First-principles data

* low quartz (SiO<sub>2</sub>), C–Ge defect pair (CO–GeSi), charge 0, spin 1, about C1 symmetry, nucleus: O with 1 Si at 1.60 Å and 1 Ge at 1.74 Å, 2.93 Å from the atom with the most spin: r2SCAN on HSE06 geometries (remark: in a test radical the isotropic part was over 25% off the all-electron value) isotropic hyperfine interaction with the oxygen-17 nucleus -5.20 MHz, ¹⁷O axial hyperfine parameter b with A∥ = a + 2b -1.47 MHz
* corundum (Al<sub>2</sub>O<sub>3</sub>), substitutional Fe impurity at the Al site (FeAl), charge +1, spin 1, about C1 symmetry, nucleus: O with 1 Fe at 1.84 Å and 3 Al at 1.90 to 2.05 Å, 1.84 Å from the atom with the most spin: DD-PBE0 on HSE06 geometries isotropic hyperfine interaction with the oxygen-17 nucleus -1.42 MHz, ¹⁷O axial hyperfine parameter b with A∥ = a + 2b 5.82 MHz, ¹⁷O quadrupolar coupling constant C<sub>Q</sub> -5.18 MHz, local spin population from Voronoi analysis 0.014 electrons
* monoclinic HfO2 (space group P21/c), Ti on Hf's site, charge +1, spin 1/2, about C1 symmetry, nucleus: O with 1 Ti at 2.07 Å and 2 Hf at 2.23 to 2.27 Å, with the most spin: r2SCAN on HSE06 geometries (remark: in a test radical the isotropic part was over 25% off the all-electron value) isotropic hyperfine interaction with the oxygen-17 nucleus -84.4 MHz, ¹⁷O axial hyperfine parameter b with A∥ = a + 2b -104 MHz
* InGaZnO<sub>4</sub> (indium gallium zinc oxide) (space group P2/m), Al–F defect pair (Al<sub>Ga</sub>–F<sub>i</sub>), Ga and Zn ordered in rows, charge 0, spin 1/2, about C1 symmetry, nucleus: O with 1 Ga at 1.83 Å, 1 Al at 2.07 Å and 1 Zn at 2.20 Å, with the most spin: PBEsol on HSE06 geometries isotropic hyperfine interaction with the oxygen-17 nucleus -26.5 MHz, ¹⁷O axial hyperfine parameter b with A∥ = a + 2b -82.8 MHz, ¹⁷O quadrupolar coupling constant C<sub>Q</sub> -7.17 MHz, local spin population from Voronoi analysis 0.531 electrons
* m-ZrO<sub>2</sub>, substitutional Fe impurity at the Zr site (FeZr), charge 0, spin 2, about C1 symmetry, nucleus: O with 1 Fe at 1.82 Å and 2 Zr at 2.15 to 2.20 Å, 1.82 Å from the atom with the most spin: hybrid DFT (HSE06) (remark: the ground state is unsure) isotropic hyperfine interaction with the oxygen-17 nucleus -6.28 MHz, ¹⁷O axial hyperfine parameter b with A∥ = a + 2b 4.25 MHz, ¹⁷O quadrupolar coupling constant C<sub>Q</sub> -5.84 MHz, quadrupolar asymmetry parameter η<sub>Q</sub> 0.10, local spin population from Voronoi analysis 0.062 electrons, net s-electron spin within the atom's projector augmented-wave sphere 0.003 electrons
* ZnO (zinc oxide), O vacancy (VO), charge +1, spin 1/2, about C3v symmetry, nucleus: O with 4 Zn at 1.97 Å, 4.9 Å from the atom with the most spin, mean of 6 alike: DD-PBE0 on HSE06 geometries (remark: this charge is never the stable one) isotropic hyperfine interaction with the oxygen-17 nucleus -1.33 MHz, ¹⁷O axial hyperfine parameter b with A∥ = a + 2b -0.23 MHz, ¹⁷O quadrupolar coupling constant C<sub>Q</sub> 0.03 MHz, local spin population from Voronoi analysis 0.002 electrons
* anatase TiO2 (space group I41/amd), Al on Ti's site, charge 0, spin 1/2, about Cs symmetry, nucleus: O with 1 Al at 1.94 Å and 2 Ti at 2.07 to 2.28 Å, with the most spin: r2SCAN on HSE06 geometries (remark: a lower, rearranged state exists; in a test radical the isotropic part was over 25% off the all-electron value) isotropic hyperfine interaction with the oxygen-17 nucleus -98.0 MHz, ¹⁷O axial hyperfine parameter b with A∥ = a + 2b -121 MHz
* beta-Ga<sub>2</sub>O<sub>3</sub>, Si–vacancy defect pair (SiGa–VGa), charge -1, spin 1/2, on the Ga site with 4 O at a mean 1.84 Å and the Ga site with 4 O at a mean 1.84 Å, about Cs symmetry, nucleus: O with 3 Ga at 1.84 to 1.95 Å, 2.47 Å from the atom with the most spin: hybrid DFT (HSE06) (remark: this charge is never the stable one) isotropic hyperfine interaction with the oxygen-17 nucleus -10.3 MHz, ¹⁷O axial hyperfine parameter b with A∥ = a + 2b -8.31 MHz, ¹⁷O quadrupolar coupling constant C<sub>Q</sub> 5.80 MHz, quadrupolar asymmetry parameter η<sub>Q</sub> 0.40, local spin population from Voronoi analysis 0.044 electrons, net s-electron spin within the atom's projector augmented-wave sphere 0.002 electrons
* HfZrO4 (space group Pc), Ti on Hf's site, polar orthorhombic phase, Hf and Zr in alternate (001) planes, charge +1, spin 1/2, about C1 symmetry, nucleus: O with 2 Hf at 2.06 to 2.12 Å and 1 Zr at 2.18 Å, 2.72 Å from the atom with the most spin: hybrid DFT (HSE06) (remark: a lower, rearranged state exists) isotropic hyperfine interaction with the oxygen-17 nucleus -6.15 MHz, ¹⁷O axial hyperfine parameter b with A∥ = a + 2b -6.42 MHz, ¹⁷O quadrupolar coupling constant C<sub>Q</sub> 0.99 MHz, quadrupolar asymmetry parameter η<sub>Q</sub> 0.60, local spin population from Voronoi analysis 0.036 electrons, net s-electron spin within the atom's projector augmented-wave sphere 0.001 electrons